DFT results

Ba2PaAmO6 (space group #166) by r2SCAN => nearest neighbours (Pa–O) 2.17 Å, nearest neighbours (Am–O) 2.30 Å, nearest neighbours (Ba–O) 2.94 Å
AgCo(SO4)2 (space group #2) by r²SCAN+U => elastic constant (C11) 121 GPa, elastic constant (C12) 37.7 GPa, elastic constant (C13) 30.0 GPa, elastic constant (C22) 108 GPa, elastic constant (C23) 28.3 GPa, elastic constant (C33) 39.8 GPa
BiIn2Se4 (space group #74) by r²SCAN+rVV10 => unscreened plasma energy of free electrons 3.11 eV, least unscreened plasma energy over polarisations 2.71 eV, lowest plasmon 1.08 eV, width of clear window above plasmon 0.00 eV, sunlight absorbed by an opaque piece 67 %, daylight through a 10 nm film 50 %
RaZnAsF (space group #129) by r2SCAN => calculated least direct gap with spin-orbit coupling 0.32 eV
In2GaAlTe4 (space group #5) by r²SCAN+rVV10 => mean electron mass 0.32 electron masses
Cs5CoO2Te (space group P4/mmm) by r²SCAN+rVV10 => energy of formation -1.26 eV per atom
Mn2CoGaN (space group C2/m) by r2SCAN => resistivity times mean free path along worst axis 37.9 ×10⁻¹⁶ Ω m²
LiPb2BiSe4 (space group #10) by r²SCAN+rVV10 => mean electron mass 0.13 electron masses
Ca2Ag15In2 (space group R-3m) by r2SCAN => interband ε2 (3 eV) 2.9, interband ε2 (5 eV) 3.7
Cs3VF8 (space group P63mc) by r²SCAN+SOC => valence spin splitting 0.00 meV, conduction spin splitting 0.00 meV
Ba3Al2Sb4 (space group #12) by r²SCAN+rVV10 => plasma frequency 0.47 eV, rms Fermi velocity 2.78 ×10⁵ m/s, resistivity times mean free path 642 ×10⁻¹⁶ Ω m², lowest plasma frequency 0.29 eV, highest plasma frequency 0.59 eV, resistivity times mean free path along best axis 482 ×10⁻¹⁶ Ω m²
Cr2Rh3Ir3 (space group #187) by r2SCAN => states at Fermi level with spin-orbit coupling 0.89 per eV per atom, cohesive energy with spin-orbit coupling 5.42 eV/atom